Q: What does r2SCAN on HSE06 geometries give for a complex of calcium replacing gallium and cadmium replacing gallium (Ca_Ga–Cd_Ga) in gallium(III) nitride (GaN) (charge +1, spin 3/2, about C1 symmetry, nucleus: Ga with 4 N at 1.92 to 1.96 Å, 1.96 Å from the atom with the most spin, the higher in isotropic coupling's size of 2 such) (remark: a state with opposed spins is lower; the ground state is unsure)?
A: The e²qQ/h for ⁶⁹Ga is 18.0 MHz and the local spin population from Voronoi analysis is -0.008 electrons.